Cd2SrAs2 (space group P-3m1)
functional: r2SCAN+rVV10
hole effective mass in the ab plane: 0.29 m0
m*_h,∥c: 0.63 m0

PbSr2F8 (space group Cm)
functional: r2SCAN meta-GGA
m_h* (11° from a*): 11 m0
hole effective mass along b: 12 m0
m_h* (11° from c): 34 m0

TmPr2Tl3Te6 (space group C2/m)
functional: r2SCAN+rVV10
hole effective mass m_h* at 3° from the (001) normal: 0.18 m0
m_h* perpendicular to that direction: 0.26 m0

Bi2AcLi2K (space group P-3m1)
functional: r2SCAN+rVV10
hole effective mass in the ab plane: 0.36 m0
m*_h,∥c: 0.68 m0